At the PW6B95-D3(BJ)//ωB97X-D3(BJ) level, the vapor-phase conversion of Mo(CO)5 into Mo(C2H5)I(CO)5 via CH3CH2I oxidative addition (remark: the same calculation in ωB97M-V missed its lab check on activation energies; backside and radical paths weren't searched) shows an activation enthalpy at 298 K relative to the separated reactants on the singlet surface of 50.6 kJ/mol.
At the transition-state theory on RPBE//r2SCAN+rVV10 level, the reaction PH3(g) → PH2* + H* (dissociative adsorption) at the two atoms of one dimer (bare Ge and bare Ge) on clean germanium-terminated silicon (001) surface, 2×1 (slab model with a 2.36 nm² lateral cell) (remark: r2SCAN+rVV10 missed its lab check on barriers) shows a log10 of the rate in s⁻¹ per unoccupied site for gas-phase reactant at 1 Torr crossing the barrier at 400 °C of -1.4, a log10 of the rate in s⁻¹ per unoccupied site for gas-phase reactant at 1 Torr crossing the barrier at 600 °C of -0.5, a log10 of the rate in s⁻¹ per unoccupied site for gas-phase reactant at 1 Torr crossing the barrier at 800 °C of 0.1, a log10 of the rate in s⁻¹ per unoccupied site for gas-phase reactant at 1 Torr crossing the barrier at 1000 °C of 0.5, a log₁₀ of the first-order rate constant for reaction from the adsorbed state, in s⁻¹, at 400 °C of 6.3 and a log₁₀ of the first-order rate constant for reaction from the adsorbed state, in s⁻¹, at 600 °C of 7.7.
At the LAK on r2SCAN geometries level, an O atom (bonded to 2 In and 2 Ga; 3.19 Å from the defect) at an O vacancy (charge 0; the missing O was bonded to 3 Ga; nearest metals Ga at 1.4 Å, Ga at 1.5 Å, Ga at 2.3 Å, Ga at 2.7 Å and Ga at 3.4 Å) in amorphous In-Ga mixed oxide with a molar In-to-Ga ratio of 1:5 (remark: such values missed their lab check; a learned potential made the glass; includes a lasting rearrangement of the glass) shows a C_Q(¹⁷O) of -1.72 MHz.
According to PBEsol on r2SCAN+rVV10 geometries, substitutional Y_Hf defect at the (010) 180° domain wall of Pca2_1 HfO2 (sign-flipped tetragonal distortion, zero polar-layer shift, Pbca-like at the wall, q = -1, defect at x = 0, y = 0, z = 0 of the nonpolar parent cell, areal density 1/(53 Å²) on the wall, wall migration with oxygen passing through the plane of cations) (remark: not checked against measurements; uncorrected for its images' field, which can attract the wall) has an energy barrier for the domain wall to step through the defect in the easier direction of 0.889 eV, a migration barrier for the domain-wall step through the defect, harder direction of 0.928 eV, a largest overall uphill energy for the domain wall to get past the defect, easier of the two directions of 0.889 eV and an overall DW propagation barrier across the defect site (harder direction) of 0.928 eV.
According to DD-RSH-CAM, Ge replacing As (GeAs) in zinc-blende aluminium arsenide (remark: this method missed its lab check on levels) has a zero-phonon line (ZPL) for electron capture at q = 0 of 1.68 eV, a lattice relaxation energy for electron capture by the 0 charge state of 0.33 eV, an average phonon energy for electron capture in charge state 0 of 40 meV, a HR factor S, lower limit (e⁻ capture, charge state 0) of 8.3, a classical activation energy for non-radiative electron capture by a centre of charge 0 of 1.38 eV and a peak photon energy emitted if electron capture by the 0 charge state is radiative of 1.35 eV.
According to r2SCAN, a Zn atom (neighbours O at 1.96, 1.99, 2.01 and 2.04 Å; nearest metal Zn at 2.80 Å; 2.01 Å from the defect) at an O vacancy (charge +1; the missing O was bonded to 2 In and 2 Zn; nearest metals Zn at 2.0 Å, In at 2.0 Å, In at 2.4 Å, Zn at 2.8 Å and In at 3.4 Å) in amorphous phase of In-Ga-Zn-O with 2:1:3 cation stoichiometry (remark: not checked against measurements; a learned potential made the glass; it may ionize in a larger cell; the isotropic part lacks core polarization; this form is never the stable one in HSE06) has a ⁶⁷Zn Fermi contact coupling constant of 16.4 MHz, a principal value of A(⁶⁷Zn) with the smallest magnitude of 14.2 MHz, a ⁶⁷Zn HFC tensor principal value of intermediate magnitude of 16.1 MHz and a largest-magnitude principal value of the ⁶⁷Zn hyperfine tensor of 18.8 MHz.
According to LAK on r2SCAN geometries, an O atom (bonded to 1 In, 1 Ga and 1 Zn; 3.32 Å from the defect) at interstitial H (charge +1; as a hydroxyl; nearest metals Ga at 2.4 Å, Ga at 2.6 Å, In at 2.6 Å, Ga at 2.8 Å and Ga at 2.9 Å) in amorphous phase of In-Ga-Zn-O with 1:4:1 cation stoichiometry (remark: such values missed their lab check; a learned potential made the glass; includes a lasting rearrangement of the glass) has a C_Q(¹⁷O) of 4.94 MHz.
At the HSE06 level, interstitial C next to interstitial O in 4H-SiC (P63mc) (4H polytype, charge -1, spin 1/2, about Cs symmetry, nucleus: C with 1 C at 1.41 Å, 1 O at 1.42 Å and 2 Si at 1.83 to 1.84 Å, part of the defect, 1.41 Å from the atom with the most spin) shows a carbon-13 contact hyperfine coupling of -9.52 MHz, an axial component b of the carbon-13 hyperfine tensor (A∥ = a + 2b) of 9.68 MHz, a Voronoi atomic spin population ρ of 0.073 electrons and a p-orbital spin population in the atom's PAW sphere of 0.037 electrons.
According to r2SCAN ΔSCF on r2SCAN+rVV10 geometries, an O atom (in a molecule with no bond to the surface; bonded to C and Si; accepting an H bond from O; one of 2 alike) of intact adsorbed SiPh(OMe)3 on amorphous SiO2 with 4.1 OH groups/nm² (surface coverage 0.69 nm⁻²) (remark: not checked against measurements; one small patch, and a learned potential made the glass; the surface is metastable, as it has a lower form) has a core-level O 1s binding-energy shift (relative to O bonded to C and Si in gaseous SiPh(OMe)3) of 0.48 eV, an initial-state part of the O 1s shift (relative to O bonded to C and Si in gaseous SiPh(OMe)3) of 1.25 eV and a final-state (screening) part of the O 1s shift (relative to O bonded to C and Si in gaseous SiPh(OMe)3) of -0.77 eV.
At the PBEsol + Boltzmann transport level, Ta/Cu(100) (fcc) with one Ta adatom per cell (in-plane cell area 102 Å²) (remark: the same calculation in r2SCAN missed its lab check) shows a diffusivity of surface scattering, 1 - p (0 if perfectly specular) of 0.633, a one surface's contribution to (ρ − ρ0)d in a thick film of 7.26 μΩ cm nm, a cross section for diffuse scattering per defect of 64.1 Å² and a defect-induced increase in the resistivity-thickness product, scaled to a defect density of 1 nm⁻² of 7.35 μΩ cm nm.
At the r2SCAN level, an O atom (bonded to 1 In, 1 Ga and 1 Zn; 2.85 Å from the defect) at an O vacancy holding one H (charge -1; as H on metal; the missing O was bonded to 1 Ga and 2 Zn; nearest metals Zn at 1.3 Å, Zn at 1.6 Å, Ga at 1.7 Å, In at 3.1 Å and Zn at 3.5 Å) in low-density non-crystalline InGaZnO4 (mass density 5.24 g/cm³) (remark: not checked against measurements; a learned potential made the glass; metals trap two of the electrons, and in HSE06 such forms are almost never as stable as charge +1; without the cell's charged background, about 0.2 eV higher per unit of positive charge; with the core hole its sign may differ) shows an initial-state O 1s binding energy relative to the average for oxygen in the defect-free film of -0.45 eV and an initial-state O 1s core-level binding energy shift relative to the same atom in the defect-free structure of -0.28 eV.
According to r2SCAN+rVV10, the band of the skeletal bend at N bonded to two C, Hf and Ru (the lower in wavenumber of 2 such; one mode per cell) at the reacting site after the step Hf(NMe2)4 → Hf(NMe2)3* + NMe2* on bare Ru(0001) (1.0 nm² cell) (remark: the product may have lower forms) has a share of the assigned vibration in the band of 37 %.